First-principles data

MACE-MPA-0 (machine-learned potential) run on Y2ScHf3Ir6 (space group Immm, #71) (remark: doubtful: it relaxed to a cell whose proportions differ from the given one's by over 8%) finished: G_VRH = 23.20 GPa, polycrystalline Young's modulus (Hill) = 66.46 GPa, largest normal-mode wavenumber at the simulation cell's Brillouin-zone center = 262.2 cm^-1, energy relative to the composition-weighted average of ScHfIr2 and YHfIr2 in their I4/mmm forms = 2.541 meV per atom, ν (Hill average) = 0.432, longitudinal sound speed in the polycrystalline material = 3.686 km s⁻¹
r2SCAN run on L12 trinickel aluminide, Rh_Al center, 1/8 substitution finished: substitutional energy = 2.1 eV
optB86b-vdW run on SrAu2Zn2 (space group I4/mmm), (100) surface, 6.3 Å film finished: WF = 3.8 eV
v2-sregTM run on Pt2Au (space group I4/mmm, #139), (100) face, 7.0 Å thick film finished: N(E) within ~0.2 eV of EF = 1.094 states/eV per atom
r²SCAN+rVV10 run on CdI2-type nickel(IV) oxide, Au_Ni center, 1/9 substitution finished: substitutional energy = 4.2 eV
PBEsol run on In4P3As (space group R3m), (11-20) surface, 10.5 Å film finished: valence band maximum below the vacuum level = 5.1 eV
TM run on D019 MoCo3 (space group P63/mmc), Ni substituting for Mo, 1 in 6 (remark: doubtful: it includes the strain energy of another functional's geometry) finished: substitutional energy = 1.0 eV
HSE06 run on SrZn2 (space group P6/mmm) finished: calculated bandgap energy = 0.0 eV
LDA run on VRu2Zn (space group P4/mmm, #123), Hf_V center, 25% Hf substitution finished: N(E) within ~0.4 eV of EF = 0.756 states/eV per atom
MACE-MPA-0 (machine-learned potential) run on Ta3NbRu6 (space group Amm2, #38) finished: volume = 16 A^3/atom
r2SCAN run on Cu2ZnSiO4 (space group C2/m, #12), (010) face, 4.2 Å thick film finished: E_surf = 1.1 J m⁻²
r2SCAN run on Y3Rh (space group Pnma, #62), (100) face, 7.1 Å thick film finished: E_surf = 1.2 J m⁻²
r²SCAN+D3(BJ) run on Zr5TaN6 (space group Pm, #6), S_N center (next to 1 Ta and 5 Zr), 1/12 substitution finished: N(E) within ~0.4 eV of EF = 0.335 states/eV per atom
PBEsol run on Pu2AsP (space group P4/mmm) finished: volume = 23 A^3/atom
r2SCAN run on Ti2VC3 (space group I4/mmm), (100) surface, 9.0 Å film finished: E_surf = 3.6 J m⁻²
PBEsol run on SrPt2GaAl (space group I-4m2, #119), Ir_Pt center, 1/10 substitution finished: N(E) within ~0.4 eV of EF = 0.466 states/eV per atom